Calculated properties

Bi2Sr2O2Te3(010) (C2/m, no. 12) (slab thickness = 8.5 Å) was studied in r²SCAN, where its conduction band minimum below the vacuum level equals 3.23 eV.